DFT results

FeB₂ [Pnma] by r2SCAN meta-GGA → averaged Fe self-IFC 426 N/m, averaged B self-IFC 235 N/m